Computed values

Compound; Symmetry; Case; Method; Remark; Result
Fe2VNb; P4/mmm; neutral niobium vacancy, simulation box of 32 atoms; r²SCAN+rVV10; doubtful; "D(E) averaged from about 0.4 eV below to about 0.4 eV above EF 0.854 states/eV per atom; spin polarization ratio near the Fermi energy 10.37 %; M_tot per cell 18.82 Bohr magnetons; highest spin magnetic moment among all atomic sites 2.473 Bohr magnetons"
ordered In0.5Ga0.375Al0.125Se; P-42m; mercury on the indium site, site fraction 1/8; r²SCAN+rVV10; -; D(E) averaged from about 0.4 eV below to about 0.4 eV above EF 0.182 states/eV per atom
Rh6CaAs4; P-6m2; bismuth on the arsenic site (9-fold site), site fraction 1/12; r²SCAN+SOC; -; D(E) averaged from about 0.4 eV below to about 0.4 eV above EF 0.469 states/eV per atom
CuCr4Te8; F-43m; -; r2SCAN; -; "D(E) averaged from about 0.4 eV below to about 0.4 eV above EF 0.365 states/eV per atom; spin polarization ratio near the Fermi energy 18.93 %; highest spin magnetic moment among all atomic sites 3.167 Bohr magnetons"
YLaMg; I4mm; indium on the magnesium site, site fraction 1/9; r²SCAN+SOC; -; D(E) averaged from about 0.4 eV below to about 0.4 eV above EF 1.174 states/eV per atom
Hf2Ge; I4/mcm; barium on the hafnium site, site fraction 1/16; HSE06; -; D(E) averaged from about 0.4 eV below to about 0.4 eV above EF 0.425 states/eV per atom
Ta2W3S10; P1; Br substituting for S (site 10 of 10), 1 in 20; HISS; -; D(E) averaged from about 0.4 eV below to about 0.4 eV above EF 0.204 states/eV per atom
SnCdAsSb; Cm; -; vdW-DF3-opt1; -; D(E) averaged from about 0.4 eV below to about 0.4 eV above EF 0.118 states/eV per atom
V5Ga2Si; I4/mcm; Al substituting for Ga, 25% Al; PBEsol; -; D(E) averaged from about 0.4 eV below to about 0.4 eV above EF 0.622 states/eV per atom
Sc6Ru3Ir2; Immm; -; HSE06; -; "D(E) averaged from about 0.4 eV below to about 0.4 eV above EF 0.432 states/eV per atom; ΔE_mix vs. Immm Sc6Ir5 and Immm Sc6Ru5 6.041 meV atom⁻¹"
CuAgYCa; F-43m; neutral antisite calcium on the yttrium sublattice, simulation box of 32 atoms; r2SCAN; -; D(E) averaged from about 0.4 eV below to about 0.4 eV above EF 0.666 states/eV per atom
BaCa2Ag3O6; C2/m; -; LDA; -; D(E) averaged from about 0.4 eV below to about 0.4 eV above EF 0.178 states/eV per atom
CdTa11Se24; P31m; -; HSE06+D3(BJ); -; D(E) averaged from about 0.4 eV below to about 0.4 eV above EF 0.469 states/eV per atom
Al3MnLa; R-3m; magnesium on the manganese site, site fraction 1/7; HSE06; doubtful: the average over energy may be far from the value at the Fermi level itself, and can even change the other way; D(E) averaged from about 0.4 eV below to about 0.4 eV above EF 0.214 states/eV per atom
InCu4Pd; F-43m; -; AM05; -; D(E) averaged from about 0.4 eV below to about 0.4 eV above EF 0.360 states/eV per atom
ordered Ga0.8Al0.2P0.2Sb0.8; R3m; silicon on the gallium site (site 3 of 4), site fraction 1/12; N12; -; D(E) averaged from about 0.4 eV below to about 0.4 eV above EF 0.174 states/eV per atom
TaSi7C8; Cm; neutral antisite tantalum on the silicon sublattice (site 7 of 7), simulation box of 32 atoms; WC; -; D(E) averaged from about 0.4 eV below to about 0.4 eV above EF 0.237 states/eV per atom
Hf3Te2; I4/mmm; titanium on the hafnium site (10-fold site), 3.7% Ti doping; r²SCAN+D3(BJ); -; D(E) averaged from about 0.4 eV below to about 0.4 eV above EF 0.522 states/eV per atom
Ag7Au4Sb; C2/m; neutral silver interstitial, simulation box of 36 atoms; r2SCAN; -; D(E) averaged from about 0.4 eV below to about 0.4 eV above EF 0.247 states/eV per atom
Ir4LaSrGe4; P4/mmm; arsenic on the germanium site (site 1 of 2), site fraction 1/16; PBEsol; -; D(E) averaged from about 0.4 eV below to about 0.4 eV above EF 0.387 states/eV per atom
Hf2Ti3Si4; P21/c; -; AM05; -; D(E) averaged from about 0.4 eV below to about 0.4 eV above EF 0.605 states/eV per atom
In2Ni4Sr; I4/mcm; -; r2SCAN; -; D(E) averaged from about 0.4 eV below to about 0.4 eV above EF 0.868 states/eV per atom
Au4Ti; C2/m; palladium on the titanium site, site fraction 1/6; LDA; -; D(E) averaged from about 0.4 eV below to about 0.4 eV above EF 0.494 states/eV per atom
Ni3Si; Pm-3m; -; r2SCAN; -; D(E) averaged from about 0.4 eV below to about 0.4 eV above EF 0.596 states/eV per atom